DFT results

freestanding (111)-oriented HfO$_2$ thin film 5 cation layers thick, cut from the ferroelectric orthorhombic Pca2_1 phase, c as the polar axis, biaxial strain of +3%, no adsorbates by one-shot HSE06 on r2SCAN+rVV10 orbitals and geometries (remark: not checked against measurements; the k-mesh can miss a band edge) => electron affinity (from the bulk band edge, polarization's positive face) 1.40 eV, electron affinity (from the bulk band edge, polarization's negative face) 2.21 eV